| Formula | Symmetry | System | Theory | Remark | Volume per atom [Å3/atom] |
|---|---|---|---|---|---|
| BiInF6 | R-3 | - | GGA-PBEsol | doubtful: it relaxed to a cell whose proportions differ from the given one's by over 8% | 17.8 |
| Cu2 Se2 Sn1 Te2 Zn1 | C2 | +1.5% uniaxial strain along [001] | PET-MAD-S 1.6 (machine-learned potential) | - | 25.9 |
| V10Ru | C2/m | -1% biaxial strain in the (001) plane | PET-OMat-S (machine-learned potential) | - | 13.3 |
| Cu6 Pb1 | R-3m | - | r²SCAN-L | - | 14.4 |
| AgMg5 | I4/mcm | - | HSEsol | - | 22.3 |
| Al4 Mg1 O8 Zn1 | Amm2 | - | MACE-MPA-0+D3(BJ) (machine-learned potential) | - | 8.7 |
| Cu3Ag3In2 | R-3m | +1.5% biaxial strain in the (10-10) plane | GGA-PBEsol | - | 15.9 |
| TiCrAlC | P-3m1 | - | GGA-PBEsol | - | 12.2 |